DFT results

DFT (PBEsol) predicts that ordered Sn₀.₅Ge₀.₅Si₂N₄ (space group Pm) has an electron band mass of 0.43 m₀.

GLLB-SC gives ScNbO4 (space group P-4m2) (remark: doubtful) an electron band mass of 0.94 m₀.

DFT (PBE) gives C₇Si₆Sn (space group I4̄m2) ((001)-plane biaxial strain: +1%) an electron band mass of 0.38 m₀.

DFT (PBE) gives Ba₂BiNbO₆ (space group Amm2) (remark: doubtful) an electron band mass of 2.35 m₀.

GLLB-SC gives ordered GaSe₀.₅S₀.₅ (space group P6̄m2) (-3.6% (0001) biaxial strain, out-of-plane dimension fixed) (remark: doubtful) an electron band mass of 0.46 m₀.

GLLB-SC gives Mg2Cd4SeTe5 (space group Pmm2) an electron band mass of 0.15 m₀.

DFT (PBEsol) predicts that Al₃GaIn₂N₆ (space group Cm) (ε = +2.4% along [100], all other strain components zero) has an electron band mass of 0.18 m₀.

DFT-LDA gives BaCaHf2O6 (space group P4/mmm) an electron band mass of 0.46 m₀.

PBE+D3(BJ) predicts that ordered Sn₀.₅Ge₀.₂₅Si₀.₂₅O₂ (space group Pm) has an electron band mass of 0.21 m₀.

DFT (PBE) predicts that tetragonal Ruddlesden-Popper Hf₂O₇Sr₃ (uniaxial strain ε = -1.2% along [110]) has an electron band mass of 0.51 m₀.

DFT (PBEsol) gives GeSiO2S2 (space group C2) (+0.75% shear strain between [010] and [100]) (remark: doubtful) an electron band mass of 0.93 m₀.

rev-vdW-DF2 predicts that AlCdGaS₄ (space group I4̄) has an electron band mass of 0.23 m₀.

GLLB-SC predicts that HfSe₂SnTe₂ (space group C2) has an electron band mass of 0.52 m₀.

r2SCAN+D3(BJ) predicts that CsI₆RbSn (space group F4̄3m) (remark: doubtful: the gap is so narrow that the bands may be inverted) has an electron band mass of 0.21 m₀.

DFT (PBEsol) gives Ba₂O₆SeSr (space group R3̄) (at the lattice parameters of Ba₂SrTeO₆) an electron band mass of 0.47 m₀.

DFT (PBEsol) predicts that AlNbO₄ (aluminum niobate) (space group Pbcn) (+2.4% (001) biaxial strain, out-of-plane dimension fixed) has an electron band mass of 1.04 m₀.